| compound | space group | method | volume [A^3/atom] |
|---|---|---|---|
| K2MgGeTe4 | I-42m, tetragonal | r²SCAN+rVV10 | 32.5 |